Simulation summary

SrCaSi (001) (Pnma) grown on MoS2 (0001) (R3m); r2SCAN+rVV10; work of separation W_sep 0.78 J/m²; minimum atom–atom distance between film and substrate 2.85 Å; interface dipole barrier -2.20 eV
LaNi2 (100) (Fd-3m) grown on ZnP2 (001) (P4_32_12); r2SCAN+rVV10 (remark: this method failed a lab check: work of separation); work of separation W_sep 2.18 J/m²
Nb3Au2/AlGaN2 (10-10) metal-semiconductor junction; r²SCAN; interfacial energy per unit area (γ_int) 1.15 J/m²
interface between SrTi and a-HfO2; r²SCAN (remark: a learned potential made the glass; this method failed a lab check: effective work function on HfO₂); effective metal work function 3.259 eV
interface of KTaO3 with Sr0.5Pb0.5Hf0.75Ge0.25O3, strained to KTaO3 (001); a dielectric-dependent hybrid with spin–orbit coupling (remark: this method failed a lab check: barrier for electrons); Ec(Sr0.5Pb0.5Hf0.75Ge0.25O3) - Ec(KTaO3) 1.354 eV
In0.375Al0.625As/AlAs0.375Sb0.625 on InP(110); HSE06 with spin–orbit coupling; Ec(AlAs0.375Sb0.625) - Ec(In0.375Al0.625As) 0.161 eV; Ev(In0.375Al0.625As) - Ev(AlAs0.375Sb0.625) -0.439 eV; calculated energy gap of In0.375Al0.625As 1.559 eV; calculated energy gap of AlAs0.375Sb0.625 1.280 eV
film of AgMg (110) on Al-terminated Ti2AlN (0001); r2SCAN+rVV10; work of separation W_sep 2.30 J/m²; work of adhesion Wad (at most 2γ_metal) 2.18 J/m²; Young contact angle θY 0 deg; interfacial separation 2.26 Å
Ti3AlC2/AlGaN2 (000-1) metal-semiconductor junction; r2SCAN with HSE06 band edges (remark: this method failed its lab check); ΦBn 1.50 eV; ΦBp 2.69 eV
interface between Ta and a-SiO2; r²SCAN (remark: a learned potential made the glass); effective metal work function 4.028 eV; vacuum work function of the separated metal slab 3.785 eV
Zr3AlN (001) (Cmcm) grown on HfO2 (111) (Fm-3m); r2SCAN+rVV10 (remark: this method failed a lab check: work of separation); work of separation W_sep 1.84 J/m²
HfSiS (001) (P4/nmm) grown on HfH2 (101) (I4/mmm); r2SCAN+rVV10; work of separation W_sep 1.03 J/m²; minimum atom–atom distance between film and substrate 2.39 Å; Φ(HfSiS) − Φ(HfH2) 0.95 eV
Cd (0001) (P6_3/mmc) grown on Rh (111) (Fm-3m); r2SCAN+rVV10; work of separation W_sep 2.87 J/m²; minimum atom–atom distance between film and substrate 2.63 Å; Φ(Cd) − Φ(Rh) -1.23 eV
film of Ag (111) on corundum-structured In2O3 (0001); r2SCAN+rVV10 (remark: this method failed a lab check: a work of adhesion's change between two substrates); work of separation W_sep 1.18 J/m²; work of adhesion Wad (at most 2γ_metal) 1.18 J/m²; Young contact angle θY 93 deg
interface of HgMgTe (Hg content 62.5%) with ZnCdTe (Zn content 31.25%), strained to CdTe (001); HSE06 with spin–orbit coupling; Ec(Zn0.3125Cd0.6875Te) - Ec(Hg0.625Mg0.375Te) 0.478 eV; Ev(Hg0.625Mg0.375Te) - Ev(Zn0.3125Cd0.6875Te) 0.042 eV; calculated energy gap of Hg0.625Mg0.375Te 0.767 eV; calculated energy gap of Zn0.3125Cd0.6875Te 1.288 eV
ZnSe (110) (F-43m) grown on InP (110) (F-43m); r2SCAN+rVV10 with HSE06 band edges (remark: this method missed its lab check); Ec(ZnSe) - Ec(InP) 0.52 eV
P213 ZrOS(110) on P21/c LaTaO4(100); r2SCAN+rVV10 with HSE06 band edges; Ev(ZrOS) - Ev(LaTaO4) 2.05 eV; Ec(ZrOS) - Ec(LaTaO4) 0.54 eV
interface of AlGaN (Al content 12.5%) with In0.0625Al0.8125Ga0.125N, strained to GaN (0001); HSE06 with spin–orbit coupling; Ec(In0.0625Al0.8125Ga0.125N) - Ec(Al0.125Ga0.875N) 0.647 eV; calculated energy gap of Al0.125Ga0.875N 3.466 eV; calculated energy gap of In0.0625Al0.8125Ga0.125N 4.462 eV
TlBiTe2 (0001) (R-3m) grown on WS2 (0001) (P6_3/mmc); r2SCAN+rVV10 with HSE06 band edges; Ec(TlBiTe2) - Ec(WS2) -0.43 eV
film of In (101) on W2B (101); r2SCAN+rVV10; work of separation W_sep 2.88 J/m²; work of adhesion Wad (at most 2γ_metal) 1.03 J/m²; Young contact angle θY 0 deg; interfacial separation 1.99 Å
TiN(001) on Al2O3(100) (β-gallia structure); r2SCAN+rVV10 with HSE06 band edges; ΦBn 1.43 eV
interfacial W occupying the Ti site in the C54-TiSi2(311)/Si(111) contact, areal density 1.3 × 10¹⁴ cm⁻²; r²SCAN (remark: a nearly equal site gives another shift; an idealized interface; this method failed its lab check); ΔΦBn (doped − undoped) -0.02 eV
Ti2GaC (10-10) (P6_3/mmc) grown on Te (10-10) (P3_121); r2SCAN+rVV10 (remark: this method failed a lab check: work of separation); work of separation W_sep 1.25 J/m²
P63/mmc Pr(0001) on P-3m1 BaMg2Sb2(0001); r2SCAN+rVV10 with HSE06 band edges (remark: this method failed a lab check: a barrier's change between two metals on one substrate; 4f levels left out); ΦBn 0.27 eV; ΦBp 0.90 eV
Ti3B4 (001) (Immm) grown on Ca2Ge (100) (Pnma); r2SCAN+rVV10; minimum atom–atom distance between film and substrate 2.29 Å; interface dipole barrier 1.98 eV